Calculations on a neutral Ag vacancy (site 4 of 5) in Ag11CuSn4 in Fmm2 (32-atom cell) with r2SCAN meta-GGA yield a mean outward NN displacement Δr around the defect of -0.035 Å and a largest displacement magnitude among host-lattice atoms of 0.059 Å.

With revPBE+D3(BJ), we obtain for a neutral Sr vacancy in SrCu5 in P6/mmm (under +3% of biaxial strain in the (0001) plane, 36-atom cell, Sr-rich) (remark: doubtful: it includes the strain energy of another functional's geometry) an energy of formation of 3.77 eV.

With PBEsol+D3, we obtain for the (10-10) surface of Ga3Al3As2PSb3 in P31m (18.8 Å film) an ionization potential (IP) of 4.58 eV.

Calculations on orthorhombic ZnSiN2 in Pna2_1, orthorhombic with DFT (PBEsol) yield an average volume per atom of 10.3 A^3/atom.

With rev-vdW-DF2, we obtain for the neutral C vacancy (next to 2 Ta and 4 V) in Ta2VC3 in I4/mmm, tetragonal (simulation box of 30 atoms) a density of states within about 0.4 eV of the Fermi energy of 0.422 states/eV per atom.

Calculations on CoAuAs2S2 in P2_1, monoclinic with DFT (PBE) yield a shortest interatomic distance of 2.298 Å.

Calculations on the (110) surface of β-brass (CuZn) in Pm-3m (6.2 Å film) with DFT (PBE) yield a work function φ of 4.49 eV.

With DFT (PBE), we obtain for the In2PSb (11-20) surface in R3m, rhombohedral (8.8 Å thick) (remark: doubtful: it includes the strain energy of another functional's geometry) a surface energy of 0.33 J/m^2.

Calculations on the Ni2InBi (100) surface in Pmn2_1, orthorhombic (8.1 Å thick) with DFT (PBEsol) yield a density of states within about 0.2 eV of the Fermi energy of 0.661 states/eV per atom.

With PBE+D3, we obtain for the α-Ga2O3 (0001) surface (9.0 Å thick) a CBM depth below vacuum of 4.10 eV. In the lab, Ga2O3 (C2/m) shows an electron affinity of 4 eV (approximate).

With DFT (PBEsol), we obtain for the Al5P4As (100) surface in I-4, tetragonal (17.4 Å thick) a surface energy of 1.52 J/m^2.

With DFT (PBEsol), we obtain for CsTlClI in P4mm, tetragonal a lowest zone-center optical phonon frequency (negative if imaginary) of 20.74 cm^-1, an ε_∞ (isotropic average) of 3.844 and a n_∞ (orientational average) of 1.961.

Calculations on a Si dopant on a P site (next to 2 P) in HgP4 in P2_1/c, monoclinic (on 1 of 24 sublattice sites) with r2SCAN meta-GGA yield a computed largest energy gap near the Fermi level of 0.771 eV and a computed energy gap between occupied and unoccupied states of 0.000 eV.

With DFT (PBE), we obtain for the (10-10) surface of MgYTl in P-62m (6.5 Å film) a surface energy of 1.12 J/m^2.

Calculations on the FeB-type TiSi (100) surface (16.3 Å thick) with PET-OMAD-S (machine-learned potential) yield a surface energy of 2.49 J/m^2.

Calculations on a freestanding sheet of BiSb3S3Te3 in Cm, monoclinic (thickness 1 layer) with HSE06@PBE (remark: doubtful) yield a CBM depth below vacuum of 4.75 eV.

With DFT-LDA, we obtain for a neutral Zr vacancy in C15 ZrMo2 in Fd-3m (24-atom cell, Mo-rich) (remark: doubtful: it includes the strain energy of another functional's geometry) an energy of formation of 5.72 eV.

Calculations on a neutral Al-on-Ga antisite (next to 3 As and 1 P) in Ga2AlP2As in P3m1 (24-atom cell, from the pure elements) with rSCAN (remark: doubtful: it includes the strain energy of another functional's geometry) yield an energy of formation of -0.40 eV.

With DFT (PBEsol), we obtain for the CoNiB2 (100) surface in C2/m, monoclinic (7.2 Å thick) a work function φ of 5.16 eV.

Calculations on the CoCuSbAs (11-20) surface in P3m1, trigonal (7.6 Å thick) with DFT (PBE) yield a computed band gap of 0.00 eV.

With r2SCAN meta-GGA, we obtain for neutral Al on the Te site in Al2CTe in R3m, rhombohedral (simulation box of 64 atoms) (remark: doubtful: the moment doesn't fit the electron count, so bands are partly filled on this k-mesh) a total magnetic moment per cell of 0.500 Bohr magnetons and a largest atomic spin magnetic moment of 0.036 Bohr magnetons.

Calculations on a freestanding sheet of IrBr3 in C2/m, monoclinic (thickness 1 layer) with DFT-LDA yield a CBM depth below vacuum of 4.22 eV.

With PBE+D3(BJ), we obtain for Sn substituting for In in InGa3Se2S2 in P3m1 (1 in 4) a ΔE_sub of 1.23 eV.

With optB86b-vdW, we obtain for Bi substituting for Si (site 4 of 4) in Ti3IrSi4 in Pm (6.25% Bi) a density of states within about 0.4 eV of the Fermi energy of 0.583 states/eV per atom.

With RPBE, we obtain for a thin film exposing the (110) face of Li (t ≈ 10 Å, outermost Li atoms replaced with Pb) a density of states within about 0.2 eV of the Fermi energy of 0.459 states/eV per atom.

With DFT (PBE), we obtain for the TiCuAl4 (100) surface in P4/nmm, tetragonal (4.0 Å thick) a work function φ of 3.80 eV.

Calculations on Cd4Zn4S6TeSe in Fmm2, orthorhombic with DFT (PBE) yield an electron effective mass m* of 0.11 m₀.

Calculations on a Cl dopant on a Se site in a sheet of GeSb2SeTe3 (on 1 of 4 sublattice sites) with DFT (PBEsol) yield a lattice constant a of 4.195 Å, a vertical height h between the lowest and highest atoms of 10.71 Å, a doped-site bond distance d_avg, averaged over the 3 nearest neighbours of 2.911 Å and a relative variation of the area per atom of 3.116 %.

With DFT (PBE), we obtain for the AgCuNiSn (110) surface in F-43m, cubic (4.4 Å thick) a surface energy of 0.80 J/m^2.

Calculations on YLuTa2O8 in P2, monoclinic with r2SCAN meta-GGA (remark: doubtful: it includes the strain energy of another functional's geometry) yield a formation enthalpy of -3.61 eV per atom.

Calculations on a Cl dopant on an O site (3-fold site) in MgPbSn2O6 in R3, rhombohedral (on 1 of 18 sublattice sites) with DFT (PBEsol) yield a computed largest energy gap near the Fermi level of 1.323 eV and a computed energy gap between occupied and unoccupied states of 0.000 eV.

Calculations on GaBNSb in Pmn21 with MACE-MPA-0 (machine-learned potential) yield a formation enthalpy of 0.06 eV per atom.